DFT results

Crystal; Space group; Method; Result; experiment
LiPd₂Cu; #225; GGA-PBE; V/N 14 Å³ per atom; -
CuFeGe₂N₄; #7; HSE06 hybrid DFT; net magnetic moment μ 0.0 μ_B/atom; -
Rb₂NiP₂; #63; r2SCAN meta-GGA; "theoretical density 3.59 g/cc; energy above the convex hull of competing phases -40 meV/atom; cohesive energy (E_coh) 3.15 eV atom⁻¹"; -
FeTiO₃; #5; r2SCAN+U; "max. atomic moment 3.37 μB; spontaneous magnetization 0.00 T; magnetic energy difference ΔE = E_other − E_FM (lowest-energy other order) -23 meV per magnetic atom"; FeTiO3 (R-3): ordered moment 4 μB (for Fe, approximate, neutron diffraction)